Simulation summary

CoSiF₆ (cobalt fluorosilicate) [No. 149]
functional: PBEsol+U+V
d character of the VBM (PBEsol+U+V): 23 %
average linear-response Hubbard U: 7.58 eV
average metal–ligand intersite Hubbard V from linear response: 1.15 eV

FeHfF₆ [No. 2]
functional: PBEsol+U+V
d character of the VBM (PBEsol+U+V): 85 %
average linear-response Hubbard U: 7.13 eV
average metal–ligand intersite Hubbard V from linear response: 1.20 eV

Ca₂MnWO₆ [No. 146]
functional: PBEsol+U+V
d character of the VBM (PBEsol+U+V): 25 %
average linear-response Hubbard U: 7.07 eV
average metal–ligand intersite Hubbard V from linear response: 1.14 eV

BaCo(CO3)2 [R-3m]
functional: PBEsol+U+V
d character of the VBM (PBEsol+U+V): 1 %
average linear-response Hubbard U: 8.52 eV
average metal–ligand intersite Hubbard V from linear response: 1.41 eV

BeFeF₄ [No. 63]
functional: PBEsol+U+V
d character of the VBM (PBEsol+U+V): 92 %
average linear-response Hubbard U: 6.64 eV
average metal–ligand intersite Hubbard V from linear response: 1.32 eV

beta-chromium(II) pyrophosphate
functional: PBEsol+U+V
d character of the VBM (PBEsol+U+V): 42 %
average linear-response Hubbard U: 7.29 eV
average metal–ligand intersite Hubbard V from linear response: 1.40 eV

He₂FeZrF₆ [No. 139]
functional: PBEsol+U+V
d character of the VBM (PBEsol+U+V): 84 %
average linear-response Hubbard U: 7.41 eV
average metal–ligand intersite Hubbard V from linear response: 1.43 eV

TlFe(SO₄)₂ [No. 12]
functional: PBEsol+U+V
d character of the VBM (PBEsol+U+V): 1 %
average linear-response Hubbard U: 7.17 eV
average metal–ligand intersite Hubbard V from linear response: 1.73 eV

CaFe(CO3)2 [R-3]
functional: PBEsol+U+V
d character of the VBM (PBEsol+U+V): 10 %
average linear-response Hubbard U: 7.73 eV
average metal–ligand intersite Hubbard V from linear response: 1.09 eV

FeP₂O₄F₄ [No. 5]
functional: PBEsol+U+V
d character of the VBM (PBEsol+U+V): 40 %
average linear-response Hubbard U: 8.58 eV
average metal–ligand intersite Hubbard V from linear response: 1.97 eV

CrBO3 [R-3c]
functional: PBEsol+U+V
d character of the VBM (PBEsol+U+V): 12 %
average linear-response Hubbard U: 6.57 eV
average metal–ligand intersite Hubbard V from linear response: 1.02 eV

Ba₂CoF₆ [No. 139]
functional: PBEsol+U+V
d character of the VBM (PBEsol+U+V): 46 %
average linear-response Hubbard U: 7.09 eV
average metal–ligand intersite Hubbard V from linear response: 1.32 eV

rhodochrosite (manganese(II) carbonate) [No. 167]
functional: PBEsol+U+V
d character of the VBM (PBEsol+U+V): 16 %
average linear-response Hubbard U: 6.76 eV
average metal–ligand intersite Hubbard V from linear response: 0.93 eV

BaCoOS [No. 63]
functional: PBEsol+U+V
d character of the VBM (PBEsol+U+V): 9 %
average linear-response Hubbard U: 7.45 eV
average metal–ligand intersite Hubbard V from linear response: 1.12 eV

O3-NaCrO2 [R-3m]
functional: PBEsol+U+V
d character of the VBM (PBEsol+U+V): 19 %
average linear-response Hubbard U: 6.27 eV
average metal–ligand intersite Hubbard V from linear response: 0.95 eV

CoSiO₃ (cobalt(II) metasilicate) [No. 148]
functional: PBEsol+U+V
d character of the VBM (PBEsol+U+V): 13 %
average linear-response Hubbard U: 7.36 eV
average metal–ligand intersite Hubbard V from linear response: 0.75 eV

FeS₂O₇ [No. 5]
functional: PBEsol+U+V
d character of the VBM (PBEsol+U+V): 8 %
average linear-response Hubbard U: 8.23 eV
average metal–ligand intersite Hubbard V from linear response: 1.40 eV